First-principles data

| Crystal | Symmetry | Method | Remark | ΔH_mix relative to RbH2PO4 (P21/m) and CsH2PO4 (P21/m) [meV per atom] |
|---|---|---|---|---|
| monoclinic Cs1 H4 O8 P2 Rb1 | Pm | DFT (PBEsol) | doubtful: it includes the strain energy of another functional's geometry | 1.964 |